Calculations on MnCuSb₂ in Amm2 with DFT (r2SCAN) yield a CIE L* of 83, an a* (CIELAB colour) of 3, a CIELAB b* of 5 and a chroma C* of 5.
Calculations on Ba₂Fe₂Ti₄O₁₃ in C2/m with r2SCAN+U yield an oxygen 2p occupation number per atom of 5.0 and a centre of gravity of the occupied O 2p states with respect to the top of the valence band of -2.32 eV.
Calculations on ScFeSi in I4/mmm with DFT (r2SCAN) yield a DOS at the Fermi level of 0.62 per eV per atom.
Calculations on Ca₂YGa₄ in Immm with DFT (r2SCAN) yield a bulk modulus B0 of 53 GPa.